## MFM capacitor at 0 V (ferroelectric: Pca21 Hf<sub>0.5</sub>Zr<sub>0.5</sub>O<sub>2</sub> (111), both electrodes: Pt (111)), 6 cation planes thick, ordered alloy, fcc Pt strained to fit the film, abrupt single-domain model, polarization counted from cubic fluorite, with 1/2 O added for each outermost cation at its top interface, polarized away from the top interface
RPBE on r²SCAN+rVV10 geometries results
remark: not checked against measurements; an electrode reconstructed; an electrode reconstructed in the reference capacitor
shift in the top-electrode electron injection barrier, referenced to the stoichiometric interface: 0.73 eV